Calculated properties

| Formula | Symmetry | Functional | Remark | Excess enthalpy over a mechanical mixture of Cm Hf3ZrSe4Te4 and Cm Hf3ZrS4Te4 [meV atom⁻¹] |
|---|---|---|---|---|
| monoclinic Hf3S3SeTe4Zr | Cm | LDA | doubtful: it includes the strain energy of another functional's geometry | -0.706 |